First-principles data

- amorphous Ga-Zn oxide (Ga:Zn = 1:2), Zn atom (bonded to 4 O at 1.94 to 2.03 Å) (the higher in coupling of 2 such), defect-free, quenched sample 5: r²SCAN (remark: such values missed their lab check; a learned potential made the glass) ⁶⁷Zn NQCC (C_Q) 20.8 MHz, quadrupolar asymmetry parameter η$_Q$ 0.57
- In-Ga-Zn oxide (amorphous, 1:3:6 metal atomic ratio), Zn atom (bonded to 4 O at 1.95 to 2.05 Å), quenched sample no. 7, free of defects: r²SCAN (remark: such values missed their lab check; a learned potential made the glass) ⁶⁷Zn NQCC (C_Q) 18.7 MHz, quadrupolar asymmetry parameter η$_Q$ 0.60
- amorphous In-Zn oxide (In:Zn = 1:2), Zn atom (bonded to 4 O; 2.89 Å from the defect) at an O vacancy (charge 0; the missing O was bonded to 2 In and 2 Zn; nearest metals Zn at 1.5 Å, Zn at 1.6 Å, In at 2.3 Å, In at 2.6 Å and Zn at 2.9 Å): r²SCAN (remark: such values missed their lab check; a learned potential made the glass) ⁶⁷Zn NQCC (C_Q) -29.4 MHz, quadrupolar asymmetry parameter η$_Q$ 0.86
- amorphous In-Ga-Zn oxide (In:Ga:Zn = 2:1:3), Zn atom (bonded to 5 O at 1.94 to 2.30 Å), defect-free, quenched sample 4: r²SCAN (remark: such values missed their lab check; a learned potential made the glass) ⁶⁷Zn NQCC (C_Q) -19.3 MHz, quadrupolar asymmetry parameter η$_Q$ 0.85
- amorphous ternary oxide containing gallium and zinc in a mole ratio of 1 to 5, Zn atom (bonded to 5 O; 3.95 Å from the defect) at an O vacancy holding one H (charge -1; as H on metal; the missing O was bonded to 2 Ga and 1 Zn; nearest metals Ga at 1.6 Å, Zn at 2.0 Å, Ga at 2.9 Å, Zn at 3.0 Å and Zn at 3.3 Å): LAK on r²SCAN geometries (remark: such values missed their lab check; a learned potential made the glass; metals trap two of the electrons, and in HSE06 such forms are almost never as stable as charge +1) ⁶⁷Zn NQCC (C_Q) 10.5 MHz
- amorphous ternary oxide containing indium and zinc in a mole ratio of 1 to 5, Zn atom (bonded to 3 O; to 4 O without the defect; 3.49 Å from the defect) at interstitial H (charge -1; as a hydroxyl; nearest metals Zn at 2.2 Å, Zn at 2.3 Å, Zn at 2.4 Å, Zn at 2.4 Å and Zn at 2.5 Å): LAK on r²SCAN geometries (remark: such values missed their lab check; a learned potential made the glass; metals trap two of the electrons, and in HSE06 such forms are almost never as stable as charge +1; includes a lasting rearrangement of the glass) ⁶⁷Zn NQCC (C_Q) 48.9 MHz
- amorphous ternary oxide containing indium and zinc in a mole ratio of 1 to 1, Zn atom (bonded to 4 O; 3.60 Å from the defect) at interstitial H (charge +1; as a hydroxyl; nearest metals Zn at 2.3 Å, Zn at 2.3 Å, Zn at 2.6 Å, Zn at 2.9 Å and In at 3.0 Å): LAK on r²SCAN geometries (remark: such values missed their lab check; a learned potential made the glass) ⁶⁷Zn NQCC (C_Q) 27.0 MHz
- amorphous ternary oxide containing gallium and zinc in a mole ratio of 2 to 1, Zn atom (with a share of the trapped electrons; neighbours O at 1.98, 1.99 and 2.14 Å; nearest metal Ga at 2.44 Å; 3.31 Å from the defect) at interstitial H (charge -1; as a hydroxyl; nearest metals Ga at 2.4 Å, Zn at 2.7 Å, Ga at 2.7 Å, Ga at 3.0 Å and Zn at 3.1 Å): LAK on r²SCAN geometries (remark: such values missed their lab check; a learned potential made the glass; metals trap two of the electrons) ⁶⁷Zn NQCC (C_Q) 20.3 MHz, quadrupolar asymmetry parameter η$_Q$ 0.34
- amorphous ternary oxide containing indium and zinc in a mole ratio of 1 to 3, Zn atom (bonded to 4 O; 2.95 Å from the defect) at an O vacancy with one H 3.7 Å away (charge -1; as H on metal; the missing O was bonded to 4 Zn; the metals nearest to the vacant site are Zn at 1.3 Å, Zn at 1.7 Å, Zn at 1.7 Å, Zn at 2.8 Å and In at 3.3 Å): r²SCAN (remark: such values missed their lab check; a learned potential made the glass; it may ionize in a larger cell; metals trap two of the electrons, and in HSE06 such forms are almost never as stable as charge +1; includes a lasting rearrangement of the glass; the sign means little, as η is near 1) ⁶⁷Zn NQCC (C_Q) -10.1 MHz, quadrupolar asymmetry parameter η$_Q$ 0.90
- amorphous ternary oxide containing gallium and zinc in a mole ratio of 1 to 1, Zn atom (bonded to 4 O; 2.57 Å from the defect) at interstitial H (charge +1; as a hydroxyl; nearest metals Ga at 2.4 Å, Zn at 2.6 Å, Ga at 2.7 Å, Zn at 2.9 Å and Ga at 3.1 Å): r²SCAN (remark: such values missed their lab check; a learned potential made the glass) ⁶⁷Zn NQCC (C_Q) 7.1 MHz, quadrupolar asymmetry parameter η$_Q$ 0.45